DFT results

Calculations on UOSe in P4/nmm, #129 with rMS-RPBEl (remark: doubtful) yield a density of states within about 0.4 eV of the Fermi level of 1.686 states/eV per atom and a spin polarisation near the Fermi level of 97.26 %.
Calculations on a neutral Al vacancy in Mg4AlNbO8 in F-43m (56-atom cell) with GGA-PBEsol yield a theoretical widest gap near the Fermi level of 2.946 eV and a theoretical gap between filled and empty levels of 0.268 eV.